Computed values

formula	space group	theory	remark	mixing energy relative to SrAsH and SrSbH in the P21/m structure [meV atom⁻¹]
Sr₄Sb₃AsH₄	Cm	ωB97X	doubtful: it includes the strain energy of another functional's geometry	10.46